Calculated properties

* Cu3Al (space group P4/mmm), neutral Al vacancy, 32-atom cell: DFT-PBEsol mean outward shift of the defect site's first shell of neighbours -0.035 Å, largest shift of a host atom 0.043 Å
* monoclinic Ga$_4$AlPAs$_4$ (space group Cm, No. 8), neutral P on the As site (P$_\text{As}$) (site 4 of 4), 30 atoms/cell: DFT-PBEsol mean outward shift of the defect site's first shell of neighbours -0.066 Å, largest shift of a host atom 0.067 Å
* monoclinic ordered InP$_{0.8}$As$_{0.2}$ (space group Cm, No. 8), neutral missing In atom (V$_\text{In}$) (site 3 of 5), 30 atoms/cell: DFT-PBE mean outward shift of the defect site's first shell of neighbours -0.144 Å, largest shift of a host atom 0.218 Å
* NaCl-type ScAs, neutral missing Sc atom (V$_\text{Sc}$), 32 atoms/cell: DFT (r2SCAN) mean outward shift of the defect site's first shell of neighbours 0.007 Å, largest shift of a host atom 0.033 Å
* Ti4Nb3Al9 (space group P4/mmm), neutral Al-on-Ti antisite (site 3 of 3), 32-atom cell: DFT-PBEsol mean outward shift of the defect site's first shell of neighbours -0.007 Å, largest shift of a host atom 0.110 Å
* trigonal ScGa$_3$Al$_2$N$_6$ (scandium gallium aluminum nitride) (space group P3m1, No. 156), neutral Sc on the Al site (Sc$_\text{Al}$) (site 2 of 2), 36 atoms/cell: DFT (LDA) mean outward shift of the defect site's first shell of neighbours 0.143 Å, largest shift of a host atom 0.163 Å
* tetragonal Ag$_2$InGaSe$_4$ (silver indium gallium selenide) (space group I-4, No. 82), neutral missing Ga atom (V$_\text{Ga}$), 32 atoms/cell: DFT-PBEsol mean outward shift of the defect site's first shell of neighbours -0.180 Å, largest shift of a host atom 0.229 Å
* δ-WN (space group P-6m2, No. 187), neutral missing W atom (V$_\text{W}$), 36 atoms/cell: DFT-PBE mean outward shift of the defect site's first shell of neighbours 0.050 Å, largest shift of a host atom 0.160 Å